{"formula": "NdEr3S6", "sg": "P21/m", "xc": "DFT-r2SCAN", "electrons per atom (filled shells, Nd 5d)": 1.8, "electrons per atom (filled shells, Er 5d)": 1.8, "electrons per atom (filled shells, S 3p)": 4.7, "band centre from the valence band top (filled shells, S 3p) [eV]": -2.22}
{"formula": "BiNa3Np2Se6", "sg": "No. 12", "xc": "r²SCAN+rVV10", "electrons per atom (filled shells, Se 4p)": 4.7, "band centre from the valence band top (filled shells, Se 4p) [eV]": -2.75}